Calculated properties

At the rev-vdW-DF2 level, the reaction CHC* → CH* + C* on Al/Sc-terminated Al3Sc(111) precovered with 13.8 N per nm² (simulation cell of 1.16 nm² in the surface plane) (remark: the layer has a lower arrangement that the search missed; the barrier may be too high, as the path starts above the reactants' lowest state; the surface itself rearranges; counts from the reactant's rearranged layer; the top may be too high, as its layer is in a higher form than the reactant's; the layer is metastable) shows a C–C distance at the transition state (breaking bond) of 2.16 Å, a transition-state imaginary-mode wavenumber with immobile slab atoms, sign dropped of 374 cm^-1, a net Bader charge of the adsorbate at the transition state of -3.61 e and a ZPE correction to E_a,fwd of -0.09 eV.
At the optB88-vdW//rev-vdW-DF2 level, the reaction Rh(acac)* → Rh* + acac* on Si-terminated MnP-type RhSi(011) (axes b < a < c) (acac: acetylacetonate) (remark: the same calculation in rev-vdW-DF2 missed its lab check; the saddle is mainly another motion than the bond's breaking) shows an activation energy from the adsorbed reactant of 1.23 eV.
At the HSE06 level, Au at the Hf position (Au_Hf) in m-HfO2 (μ_tot(q = -3) = 0 μB, μ_tot(q = -4) = 1 μB) (remark: it has rearranged away from the named sites; one charge is never the lowest (negative U); the host also self-traps holes; from an extrapolated curve; such barriers missed their lab check, and real ones can be far lower) shows a Marcus-theory energy barrier to hole capture, initial charge -4 of 2.06 eV.
According to transition-state theory on r2SCAN+rVV10, an isolated Mo adatom on Mo(110) with 0.25 ML of Pd substituted into the surface layer (remark: not checked against measurements; the added element's arrangement is assumed; the prefactor is assumed, and may be tenfold off) has an exchange frequency per pathway with a surface atom at 25 °C of 5.7e-06 s⁻¹, an exchange frequency per pathway with a surface atom at 100 °C of 0.021 s⁻¹, an exchange frequency per pathway with a surface atom at 250 °C of 250 s⁻¹ and an exchange frequency per pathway with a surface atom at 400 °C of 46000 s⁻¹.
At the r2SCAN+rVV10 level, the 4-cation-layer free-standing (0001) slab of hexagonal wurtzite AlN (P63mc) (2×2 cell, with 1 × (N³⁻ added on the positive face and N³⁻ taken off on the negative face) per 33 Å² cell) (remark: not checked against measurements; unsure, as the film's gap is nearly or fully closed in r2SCAN+rVV10) shows an E_surf (mean of both faces) of 3.59 J/m², a formation energy E_f with respect to bulk wurtzite (P63mc) of 934.4 meV per cation and a vacuum level on the side the polarization points toward minus that on the opposite side of -0.03 eV.
At the ωB97X-D3(BJ) level, gaseous RhF2(OH)⁻ (doublet, anion of: difluoro(hydroxo)rhodium) shows a distance from central Rh to ligand F of 1.965 Å, a Rh–O separation of 1.908 Å, a ∠F–Rh–F of 102 degrees, a θ_min(F–Rh–O) of 87 degrees and a maximum F–Rh–O valence angle of 171 degrees.
At the scalar-relativistic Hartree-Fock level, the Cd + Tl system (two neutral atoms in free space) (for the lowest-energy unrestricted determinant found) (remark: unlike r2SCAN's) shows a net unpaired electron count at an internuclear distance of 1.6 Å of 3 and a net unpaired electron count at an internuclear distance of 1.8 Å of 3.
At the r2SCAN level, interstitial Cu (Cu_i) diffusion in Zr (P63/mmc, #194) (remark: not checked against measurements; a lower path may be missing; activation energies built on it missed their lab check) shows a migration barrier in all three dimensions of 0.23 eV.
According to r2SCAN+rVV10, a bilayer of α-In2Se3-type Ga2Se3 (fourfold side down) with its upper layer shifted 1/6 of the cell's long diagonal from AbBcA AcCbA stacking (sites lettered from the bottom, anions in capitals, AbBcA BaAcB is at 1/3) (remark: not checked against measurements) has an energy relative to AbBcA BaAcB stacking of 40.63 meV per unit cell, a vertical distance between the nearest atomic planes of adjacent layers of 3.511 Å and an electrostatic potential difference (vacuum above minus vacuum below) of -2433.6 mV.
At the r2SCAN level, Si at the Σ11 (113)[1-10] symmetric tilt grain boundary in fcc Cu (most stable interstitial site, one solute atom per 0.85 nm²) (remark: this method missed its lab check) shows an E_seg relative to a substitutional site in bulk Cu (negative if bound) of 1.33 eV.
According to PBEsol, C interstitial at the Σ5 (310)[001] symmetric tilt grain boundary in CsCl-type NiAl (solute coverage of one atom per 0.78 nm²) (remark: not checked against measurements) has a most negative segregation energy from an interstitial site in bulk NiAl (negative if segregation is favoured) of -1.96 eV.
At the transition-state theory on optB88-vdW//r2SCAN+rVV10 level, the reaction O-H* + B2H6 → O-BH2* + BH3* + H2 (with further changes of bonds) on amorphous Si2N2O with 1.7 NH2, 3.4 OH and 3.4 NH per nm² (1.18 nm² cell, gas at 10 Pa) (remark: r2SCAN+rVV10 missed its lab check on sticking probabilities; a lower path may exist; its edge-sharing tetrahedra may be unusually reactive; one patch of a glass that a learned potential made; other bonds change too; the slab has a lower form) shows an Arrhenius parameter E_a for the rate constant from the adsorbed state at 250 °C of 0.80 eV, a log10(k/s⁻¹) from the adsorbed state at 250 °C of 3.8, a common logarithm of the rate coefficient for the reverse process (per second) at 250 °C of 3.6 and a log10 of the reactive sticking probability at 250 °C of -7.9.
At the RPBE + transition-state theory with r2SCAN vibrations level, a native Al interstitial (Al_i) in Al2Lu (Fd-3m, #227) (remark: the same calculation in r2SCAN missed its lab check on diffusion in compounds) shows a log10(D_defect / cm² s⁻¹) at 300 °C of -3.9.
At the ωB97M-V//ωB97X-D3(BJ) level, gaseous Re(OH)4⁻ (triplet, anion of: tetrahydroxorhenium) (remark: the singlet is spin-contaminated, so the true gap is probably about twice this; a ground state's spin is unsure) shows a singlet–triplet splitting ΔE_ST (singlet minus triplet, no ZPE) of 0.25 eV.
At the r2SCAN with HSE06 band edges level, Mg at the Hf position (Mg_Hf) in HfZrO4 (P21, #4) (alloy with ordered site occupancies, growth conditions best suited to forming the defect, μ_Mg − μ_Mg(elemental) = -4.85 eV, μ_Hf − μ_Hf(elemental) = -9.21 eV) (remark: not checked against measurements) shows an E_form at the VBM (q = +2) of 2.32 eV, an E_form at the VBM (q = +1) of 2.87 eV, an E_form at the VBM (q = 0) of 3.02 eV, an E_form at the VBM (q = -1) of 4.41 eV, an E_form at the VBM (q = -2) of 5.55 eV and a formation energy for E_F in the middle of the band gap of -0.15 eV.
According to r2SCAN+rVV10, a surface Al atom (bonded to 8 Al, and to O of the adsorbate; 0.1 Å above the adsorbate-free surface's top heavy atom; one of 2 alike) beside reacted MoO2Cl2 (split into ClMo (on Al), 2 × O (on Al) and Cl (on Al)) on clean Al(111) (θ = 0.91 nm⁻²) (remark: other products may be lower) has a length of the shortest aluminum–aluminum bond of 2.80 Å, a longest Al–Al bond length of 2.88 Å and an Al–O(ads) bond length of 1.88 Å.